With LAK, we obtain for Ti2Ni3Pd3 in C222 a density of states within about 0.4 eV of the Fermi level of 0.868 states/eV per atom.
With HSE06 hybrid DFT, we obtain for BN3Zr4 in Pm-3m a theoretical band gap of 0.00 eV.
With vdW-DF3-opt1, we obtain for intermetallic Ti2HfGa5 in I4mm (at the lattice parameters of Sc2HfGa5) a theoretical band gap of 0.00 eV.
With DFT (PBEsol), we obtain for intermetallic Ti3Co2Ir3 in P-62m (uniaxial strain ∥ [0001]: -1.2%) a lowest optical phonon at the zone centre (negative if imaginary) of 87.51 cm⁻¹.